Calculated properties

YLaO$_2$H$_2$ (space group P$\bar{4}$m2) by DD-RSH-CAM => calculated band gap 5.3 eV
Al$_2$AuAgLa$_8$ (space group I4/mmm), under +3% shear between [100] and [001] by HSE06 => calculated band gap 0.0 eV
rock-salt HgSe by HSE06 => calculated band gap 0.0 eV [measured: HgSe (F-43m): band gap 0.0 eV (zero-gap material)]
KCuS (space group Pnma) by HSE06 => calculated band gap 3.1 eV
TaTiZnGa (space group I-4m2), on the lattice of ZrTiZnGa by MS1 => calculated band gap 0.0 eV
Mg$_2$CaPAs (space group P3m1) by HSE06 => calculated band gap 2.0 eV
NaKAsH (space group P3m1) by r2SCAN => calculated band gap 1.2 eV
PdTa$_2$ (space group P4/nmm) by PBEsol+DMFT => calculated band gap 0.0 eV
KAuBr2 (space group P63/mmc) by HISS+SOC => calculated band gap 4.7 eV
YLaCN$_2$O$_2$ (space group P3m1) by vdW-DF-cx => calculated band gap 3.9 eV
ordered HgS$_{0.5}$Te$_{0.5}$ (space group P3m1) by PBEsol0+SOC => calculated band gap 0.5 eV
CuTlTe2 (space group I-42d) by HSE06 => calculated band gap 0.0 eV [measured: CuTlTe2 (phase not stated): band gap 0.9 eV]